reaction of GeCl2(OH)2 with H2O to form GeCl(OH)3 and HCl in the gas phase
functional: ωB97X-D3(BJ)
r_Ge–O (new bond in product 1): 1.75 angstrom
Ge-O Mayer BO (bond formed, product 1): 1.14
q_Hirshfeld(Ge) in product 1: 0.59 e
length of the newly formed H–Cl bond in the second product: 1.28 angstrom
Mayer bond order (MBO) of the newly formed H–Cl bond in the second product: 0.99

intermediate minimum on the reaction profile for Ge–O scission by OH⁻ in the water-solvated GeO2 model cluster Ge(OH)3-OGe(OH)3, 1 further explicit water, etchant at 1 mol/L, associative path; at this point: adduct
functional: B3LYP-D4/C-PCM
Ge-O bond distance (bond to the leaving group): 1.899 angstrom

the second transition state in the aqueous cleavage of the Ge-O bond of Ge(OH)3-OGe(OH)3 (a cluster model of GeO2) by OH⁻, 4 further explicit waters, etchant at 1 mol/L, associative path; at this point: Ge-O breaks
functional: B3LYP-D4/C-PCM
Ge-O bond distance (bond to the leaving group): 2.515 angstrom
imaginary frequency magnitude: 93 cm⁻¹

the first transition state in the aqueous cleavage of the Ge-O bond of GeH(SiH3)2-OH (a cluster model of SiGe) by OH⁻, 3 further explicit waters, etchant at 1 mol/L, associative path; at this point: Ge-O forms and H transfer
functional: B3LYP-D4/C-PCM
Ge-O bond distance (bond to the leaving group): 1.882 angstrom
imaginary frequency magnitude: 712 cm⁻¹
forming Ge–O bond distance: 2.647 angstrom
attack angle relative to the bond to the leaving group: 174 degrees

first intermediate of hydrolysis of the Ge-O bond of the GeO cluster model Ge(OH)-OGeOH in water, 3 further explicit waters, in pure water, associative path; at this point: adduct
functional: B3LYP-D4/C-PCM
Ge-O bond distance (bond to the leaving group): 1.884 angstrom

intermediate in the aqueous cleavage of the Ge-O bond of Ge(GeH3)3-OH (a cluster model of germanium) by water, 3 further explicit waters, in pure water, associative path; at this point: adduct
functional: B3LYP-D4/C-PCM
Ge-O bond distance (bond to the leaving group): 2.240 angstrom